Calculated properties

DFT (r2SCAN) gives MgCd2Hg2Se5 [Imm2] an energy relative to the I-4m2 ordering of 0.742 meV per atom.